Simulation summary

Au<sub>2</sub>Cu<sub>2</sub>SbSn (I4mm), (100) surface plane, 6.2 Å thick film | HSE06 | electron work function: 4.5 eV
CoTi<sub>3</sub> (Imm2), (100) surface plane, 5.7 Å thick film | r2SCAN | electron work function: 3.6 eV
HfInPtRh (I-4m2), (100) surface plane, 4.2 Å thick film | LDA | electron work function: 4.2 eV
CaGePt (Imm2), (100) surface plane, 10.8 Å thick film | r²SCAN+rVV10 | electron work function: 3.7 eV
CoGa<sub>3</sub>Zr<sub>2</sub>, slab cut parallel to the (10-10) plane, slab thickness of about 9 Å, indexed in the ordered cell, Ga atoms nearest the surface replaced with Al | LDA | electron work function: 4.0 eV
In<sub>2</sub>Ni<sub>6</sub>SbSn (P-6m2), (11-20) surface plane, 4.1 Å thick film | PBEsol | electron work function: 4.5 eV
AsC<sub>2</sub>InV<sub>4</sub> (P-6m2), (11-20) surface plane, 7.6 Å thick film | HISS | electron work function: 4.0 eV
HfSTe (Pm), isolated sheet, 2L | LDA | electron work function: 5.2 eV
InSnZn (F-43m), (110) surface plane, 18.6 Å thick film | SCAN+rVV10 | electron work function: 4.3 eV
Ir<sub>3</sub>LaMg<sub>3</sub>Y<sub>2</sub> (Amm2), (010) surface plane, 18.8 Å thick film | vdW-DF-C09 | electron work function: 2.5 eV
PoTi (P6<sub>3</sub>/mmc), (11-20) surface plane, 7.4 Å thick film | LDA | electron work function: 3.9 eV
CuMg<sub>3</sub>Si<sub>2</sub>Y<sub>3</sub> (P-62m), (10-10) surface plane, 18.5 Å thick film | SOGGA | electron work function: 3.0 eV